[r2SCAN+U, by a search for non-collinear orders] CrFeO₃ (R3c): net magnetic moment (non-collinear calculation) = 0.00 μB per formula unit
[r2SCAN+rVV10, by a search for non-collinear orders] Bi2Zn2Mn3In4Te8 (Pmm2): net magnetic moment (non-collinear calculation) = 0.92 μB per formula unit
[r2SCAN+U, by a search for non-collinear orders] OsCuO₃ (I4₁22): net magnetic moment (non-collinear calculation) = 0.00 μB per formula unit
[r2SCAN+U, by a search for non-collinear orders] Mo₂Fe₂O₉ (Cmc2₁): net magnetic moment (non-collinear calculation) = 0.00 μB per formula unit
[r2SCAN, by a search for non-collinear orders] AlIr₂Mn₂ (I4/mmm): net magnetic moment (non-collinear calculation) = 0.00 μB per formula unit
[r2SCAN+U, by a search for non-collinear orders] AlFe₃Mn₈Li₄O₁₆ (P4̄m2): net magnetic moment (non-collinear calculation) = 6.93 μB per formula unit
[r2SCAN+U, by a search for non-collinear orders] PbCu6O8 (Fm-3m): net magnetic moment (non-collinear calculation) = 0.00 μB per formula unit
[r2SCAN+U, by a search for non-collinear orders] MnO(OH)·H₂O (P1): net magnetic moment (non-collinear calculation) = 0.00 μB per formula unit